{"formula": "the gas-phase abstraction TaH3Cp2 + OH → TaH2Cp2 + H2O", "xc": "ωB97X-D3(BJ)", "Hirshfeld partial charge on the Ta atom of the first product [e]": 0.26, "new O–H bond length in the second product [Å]": 0.96, "Mayer bond index for the O-H bond formed in the second product": 1.00, "q(O) (Hirshfeld, second product) [e]": -0.33}